Computed values

compound; symmetry; functional; remark; result
KGaSi; P6₃/mmc; PBEsol; -; "shear modulus (VRH average) 26.39 GPa; Hill-averaged Young's modulus 63.57 GPa; elastic constant C11 119.6 GPa; elastic constant C12 30.04 GPa; elastic constant C13 5.28 GPa"
Nb₁₀AgAu; C2/m; MACE-MPA-0 (machine-learned potential); -; "shear modulus (VRH average) 41.70 GPa; Hill-averaged Young's modulus 115.2 GPa; polycrystalline Poisson's ratio ν (Hill average) 0.382; speed of sound (longitudinal, polycrystalline) 4.809 km/s; polycrystalline transverse sound velocity 2.102 km/s; Debye characteristic temperature from elastic data 269.2 K"
ordered BaPdSi₁.₅Ge₁.₅; C2; PET-OMat-S (machine-learned potential); -; "shear modulus (VRH average) 35.94 GPa; Hill-averaged Young's modulus 91.88 GPa; highest Gamma-point phonon wavenumber of the calculated cell 279.2 cm⁻¹; BaPdSi₃–BaPdGe₃ mixing energy (I4mm endmembers as reference) 12.55 meV per atom; polycrystalline Poisson's ratio ν (Hill average) 0.278; speed of sound (longitudinal, polycrystalline) 4.352 km/s"
ordered Ta₂W₀.₅Mo₀.₅Pt; Amm2; PET-OMAD-S (machine-learned potential); -; "shear modulus (VRH average) 70.56 GPa; Hill-averaged Young's modulus 192.6 GPa; polycrystalline Poisson's ratio ν (Hill average) 0.365; speed of sound (longitudinal, polycrystalline) 4.344 km/s; polycrystalline transverse sound velocity 2.002 km/s; Debye characteristic temperature from elastic data 264.1 K"
YGa₂AlAs₄; I-42m; PBEsol; -; "shear modulus (VRH average) 14.53 GPa; Hill-averaged Young's modulus 40.40 GPa; elastic constant C11 77.35 GPa; elastic constant C12 52.66 GPa; elastic constant C13 52.88 GPa"
NbCo₄Al₅; P4/mmm; MACE-MPA-0 (machine-learned potential); -; "shear modulus (VRH average) 102.9 GPa; Hill-averaged Young's modulus 260.8 GPa; elastic constant C11 294.0 GPa; elastic constant C12 130.3 GPa; elastic constant C13 139.6 GPa; elastic constant C33 273.9 GPa"
Ga₂SnTe; I-42d; PET-OMat-S (machine-learned potential); -; "shear modulus (VRH average) 19.22 GPa; Hill-averaged Young's modulus 48.82 GPa; elastic constant C11 52.23 GPa; elastic constant C12 28.20 GPa; elastic constant C13 26.03 GPa; elastic constant C33 53.80 GPa"
In3AlP3Bi; Cm; GAM; -; "shear modulus (VRH average) 26.55 GPa; Hill-averaged Young's modulus 67.13 GPa; polycrystalline Poisson's ratio ν (Hill average) 0.264; speed of sound (longitudinal, polycrystalline) 4.084 km/s; polycrystalline transverse sound velocity 2.312 km/s; Debye characteristic temperature from elastic data 251.7 K"
TiTeHI; R3m; PET-OMat-S+D3(BJ) (machine-learned potential); -; "shear modulus (VRH average) 27.62 GPa; Hill-averaged Young's modulus 68.37 GPa; elastic constant C11 136.6 GPa; elastic constant C12 44.30 GPa; elastic constant C13 10.00 GPa; elastic constant C33 49.98 GPa"
AgZrZn2; Amm2; PET-OMAD-S (machine-learned potential); -; "shear modulus (VRH average) 45.14 GPa; Hill-averaged Young's modulus 118.2 GPa; polycrystalline Poisson's ratio ν (Hill average) 0.310; speed of sound (longitudinal, polycrystalline) 4.440 km/s; polycrystalline transverse sound velocity 2.332 km/s; Debye characteristic temperature from elastic data 305.0 K"
SrPb₂SnO; P4/mmm; MACE-MPA-0 (machine-learned potential); -; "shear modulus (VRH average) 22.03 GPa; Hill-averaged Young's modulus 58.12 GPa; elastic constant C11 80.10 GPa; elastic constant C12 42.92 GPa; elastic constant C13 33.21 GPa; elastic constant C33 103.8 GPa"
SrTiF₆; Fm-3m; PBEsol; -; "shear modulus (VRH average) 20.00 GPa; Hill-averaged Young's modulus 53.39 GPa; elastic constant C11 141.9 GPa; elastic constant C12 9.82 GPa; elastic constant C44 6.27 GPa"
ordered GaBr₀.₂₅Cl₀.₇₅; Cm; rVV10; -; "shear modulus (VRH average) 10.40 GPa; Hill-averaged Young's modulus 26.14 GPa; highest Gamma-point phonon wavenumber of the calculated cell 292.2 cm⁻¹; GaCl–GaBr mixing energy (Cmcm endmembers as reference) 2.748 meV per atom; polycrystalline Poisson's ratio ν (Hill average) 0.257"
NbWVC₃; Amm2; PET-MAD-S 1.6 (machine-learned potential); -; "shear modulus (VRH average) 175.2 GPa; Hill-averaged Young's modulus 431.2 GPa; polycrystalline Poisson's ratio ν (Hill average) 0.231; speed of sound (longitudinal, polycrystalline) 7.222 km/s; polycrystalline transverse sound velocity 4.271 km/s; Debye characteristic temperature from elastic data 643.6 K"
TiTa2Mo3; P4/mmm; EAM (force field); -; "shear modulus (VRH average) 86.16 GPa; Hill-averaged Young's modulus 226.7 GPa; elastic constant C11 298.0 GPa; elastic constant C12 160.1 GPa; elastic constant C13 158.1 GPa; elastic constant C33 295.1 GPa"
Cs₅F₄I; C2/m; PET-MAD-S 1.6 (machine-learned potential); -; "shear modulus (VRH average) 6.68 GPa; Hill-averaged Young's modulus 16.85 GPa; polycrystalline Poisson's ratio ν (Hill average) 0.261; speed of sound (longitudinal, polycrystalline) 2.198 km/s; polycrystalline transverse sound velocity 1.250 km/s; Debye characteristic temperature from elastic data 128.1 K"
Zr₂PdSi₂; Immm; MACE-MPA-0 (machine-learned potential); -; "shear modulus (VRH average) 84.72 GPa; Hill-averaged Young's modulus 212.5 GPa; polycrystalline Poisson's ratio ν (Hill average) 0.254; speed of sound (longitudinal, polycrystalline) 6.166 km/s; polycrystalline transverse sound velocity 3.540 km/s; Debye characteristic temperature from elastic data 455.7 K"
NaGaGeO4; I-4; SevenNet-l3i5 (machine-learned potential); -; "shear modulus (VRH average) 23.85 GPa; Hill-averaged Young's modulus 61.68 GPa; elastic constant C11 87.63 GPa; elastic constant C12 32.32 GPa; elastic constant C13 40.51 GPa; elastic constant C33 54.51 GPa"
TaRuNiAl; P4mm; MACE-MPA-0 (machine-learned potential); doubtful: it relaxed to a cell whose proportions differ from the given one's by over 8%; "shear modulus (VRH average) 76.37 GPa; Hill-averaged Young's modulus 203.8 GPa; elastic constant C11 292.1 GPa; elastic constant C12 163.9 GPa; elastic constant C13 168.4 GPa; elastic constant C33 263.2 GPa"
KInF2Cl2; P4/mmm; PET-MAD-S 1.6 (machine-learned potential); -; "shear modulus (VRH average) 15.37 GPa; Hill-averaged Young's modulus 41.52 GPa; elastic constant C11 128.3 GPa; elastic constant C12 10.83 GPa; elastic constant C13 15.94 GPa; elastic constant C33 81.75 GPa"
SrIrNiZn; R3m; MACE-MPA-0 (machine-learned potential); -; "shear modulus (VRH average) 28.79 GPa; Hill-averaged Young's modulus 75.96 GPa; elastic constant C11 178.9 GPa; elastic constant C12 77.15 GPa; elastic constant C13 20.43 GPa; elastic constant C33 92.76 GPa"
Y₄AsN₃; Pm-3m; vdW-DF2; -; "shear modulus (VRH average) 84.42 GPa; Hill-averaged Young's modulus 202.0 GPa; highest Gamma-point phonon wavenumber of the calculated cell 333.7 cm⁻¹; polycrystalline Poisson's ratio ν (Hill average) 0.197; speed of sound (longitudinal, polycrystalline) 6.484 km/s; polycrystalline transverse sound velocity 3.985 km/s"
Au3AgCu2; P4/mmm; EAM (force field); -; "shear modulus (VRH average) 36.36 GPa; Hill-averaged Young's modulus 99.85 GPa; elastic constant C11 201.2 GPa; elastic constant C12 93.98 GPa; elastic constant C13 118.6 GPa; elastic constant C33 135.1 GPa"
Zr5MoSi4; P4/m; PET-OMAD-S (machine-learned potential); -; "shear modulus (VRH average) 85.16 GPa; Hill-averaged Young's modulus 212.1 GPa; elastic constant C11 254.2 GPa; elastic constant C12 87.92 GPa; elastic constant C13 92.42 GPa; elastic constant C33 199.9 GPa"